Simulation summary

Calculations on orthorhombic Ta2Nb2Ir5 (Immm, orthorhombic) with TM (remark: doubtful: it includes the strain energy of another functional's geometry) yield an alloy formation enthalpy from the I4/mmm parent compounds Ta4Ir5 and Nb4Ir5 of -0.009 meV atom⁻¹.